DFT results

Q: What does DFT-LDA give for Sb substituting for Ti in a sheet of TiTe2 (25% Sb)?
A: The thickness between the outermost atoms is 3.421 Å, the average distance from the dopant site to its 6 nearest neighbors is 2.920 Å and the relative change in area per atom is 10.46 %.

Q: What does revPBE+D3(BJ) give for a neutral In vacancy (VIn) in As1 In2 P1 (P-4m2, #115) (pure-element reservoirs, 32-atom supercell) (remark: doubtful: it includes the strain energy of another functional's geometry)?
A: The E<sub>form</sub> is 3.22 eV.

When PbS (Fm-3m) is measured, the work function is 4.8 eV.
Q: What does DFT-LDA give for the (110) surface of galena (lead sulphide) (Fm-3m, #225) (6.4 Å slab)?
A: The E<sub>vac</sub> − E<sub>F</sub> is 4.49 eV.

Task: estimate the SevenNet-0 (machine-learned potential) result for Cl substituting for N (ClN) in C1 N1 Zr2 (R-3m, #166) (sublattice concentration 1/7).
Answer: ΔE<sub>sub</sub> 2.01 eV

Q: What does HSE06@PBE give for monoclinic caustic soda(010) (5.1 Å slab)?
A: The ionization potential is 5.63 eV.

Task: estimate the DFT-LDA result for Mo2Se3Te (Pmm2) (remark: doubtful: it includes the strain energy of another functional's geometry).
Answer: enthalpy of formation -0.61 eV per atom

Task: estimate the GGA-PBEsol result for N substituting for C (NC) in hexagonal tungsten monocarbide (P-6m2, #187) (sublattice concentration 1/18).
Answer: ΔE<sub>sub</sub> -1.29 eV

Q: What does GGA-PBEsol give for Al3 In1 Mg4 (R-3m, #166)?
A: The N(E) within ~0.4 eV of E<sub>F</sub> is 0.415 states/eV per atom, the highest zone-center phonon frequency of the computed cell is 287.4 cm⁻¹ and the ΔE<sub>mix</sub> vs. R-3m MgAl and R-3m MgIn is 17.83 meV atom⁻¹.

Task: estimate the revTPSS result for In3 O6 Y1 (Pm, #6) (remark: doubtful: it includes the strain energy of another functional's geometry).
Answer: enthalpy of formation -2.02 eV per atom

Q: What does MACE-MPA-0 (machine-learned potential) give for a neutral O vacancy (VO) (site 1 of 6) in Ba2 O9 Sr1 Ti3 (Pmm2, #25) (pure-element reservoirs, 30-atom supercell)?
A: The E<sub>form</sub> is 5.06 eV.

Task: estimate the GGA-PBEsol result for the (11-20) surface of PdAg3 (P-6m2) (5.6 Å film).
Answer: N(E) within ~0.2 eV of E<sub>F</sub> 0.463 states/eV per atom

Q: What does r2SCAN meta-GGA give for a two-dimensional structure of Pt2 S1 Se4 Te1 Ti1?
A: The ionization potential is 4.97 eV.

Q: What does GGA-PBEsol give for Al3 As2 Sb1(11-20) (P3m1, #156) (4.1 Å slab)?
A: The mean NN distance is 2.444 Å, the slab thickness between the outermost nuclei is 2.978 Å and the shortest interatomic distance d<sub>min</sub> is 2.402 Å.

Q: What does GGA-PBEsol give for Ga1 Ti2(10-10) (P6<sub>3</sub>/mmc, #194) (11.6 Å slab)?
A: The N(E) within ~0.2 eV of E<sub>F</sub> is 1.483 states/eV per atom.

Task: estimate the PW91 result for Cu1 Ir1 Ni2 (Pmmm, #47).
Answer: enthalpy of formation 0.05 eV per atom

As measured, BN (cubic, F-43m) has an electron affinity of -0.3 eV.
Q: What does HSE06@PBE give for a two-dimensional structure of r-boron nitride (R3m, #160) (2 ML) (remark: doubtful)?
A: The electron affinity is 0.83 eV.

Q: What does r2SCAN meta-GGA give for C2 Hf3 N1 (I4/mmm, #139)?
A: The N(E) within ~0.2 eV of E<sub>F</sub> is 0.178 states/eV per atom.

Q: What does GGA-PBE give for Ba1 Mn1 O6 Sr1 Zr1 (Pmmm, #47) (remark: not the ground state)?
A: The calculated density is 5.883 g/cc, the mean NN distance is 2.138 Å, the lattice parameter a is 4.112 Å, the unit cell dimension b is 5.658 Å, the c lattice constant is 5.666 Å and the average bond length from Sr to its 12 closest atoms is 2.845 Å.

Task: estimate the SevenNet-l3i5 (machine-learned potential) result for ScAlO3 (R-3).
Answer: enthalpy of formation -3.22 eV per atom

Q: What does MACE-MPA-0 (machine-learned potential) give for Fe2 Ge1 Si1(010) (Pmn2<sub>1</sub>, #31) (11.0 Å slab)?
A: The E<sub>surf</sub> is 1.87 J m⁻².

Q: What does GGA-PBEsol give for As substituting for S (AsS) in a sheet of GaS (gallium monosulfide) (sublattice concentration 1/18)?
A: The ionization potential is 5.90 eV.

Task: estimate the GGA-PBEsol result for Cr1 Si6 Ti2(001) (C222, #21) (12.9 Å slab) (remark: doubtful).
Answer: N(E) within ~0.2 eV of E<sub>F</sub> 0.660 states/eV per atom

Task: estimate the SevenNet-l3i5 (machine-learned potential) result for L21 LaCu<sub>2</sub>In(110) (9.6 Å slab).
Answer: E<sub>surf</sub> 0.68 J m⁻²

Task: estimate the PET-OMat-S (machine-learned potential) result for MnFe2 (Fmmm) (remark: without LO-TO splitting).
Answer: top zone-centre optical mode 278 cm⁻¹